Calculated properties

Si$_2$N$_2$O (disilicon dinitride oxide), recoil event initiated on the nitrogen sublattice, sinoite lattice with c < b < a, 3-fold Si-coordinated site, cell size 200 atoms, temperature 0 K, [-0.17 1 -0.64] knock-on, 54° off the vector to a bonded neighbour, Si atom 1.0 Å ahead with a lateral offset of 1.4 Å, one simulation with 17.2 eV transferred to the struck atom | HSE06 on r²SCAN geometries (remark: not checked against measurements) | trajectory's peak potential energy above that of the defect-free crystal: 15.20 eV
amorphous phase of Mo$_{60}$N$_{15}$O$_{25}$, amorphized by a melt-quench cycle | PBEsol (remark: a learned potential made the glass) | Fermi-level density of states: 0.49 states/(eV atom)
Cl_ad on the Si-terminated NiSi$_2$(111) slab already carrying 6.1 I adatoms per nm², simulation cell of 1.15 nm² in the surface plane | rev-vdW-DF2 | net adsorbate charge (Bader partitioning of the electron density): -0.73 e | work-function difference between the surface with and without the adsorbate: -0.03 eV | upper end of the adsorbate's harmonic vibrational spectrum: 324 1/cm
ceria (CeO2) (space group Fm-3m), interstitial Ar | r²SCAN (remark: the guest may have taken a host atom's site) | Bader charge of the Ar atom in charge state +2: -0.01 e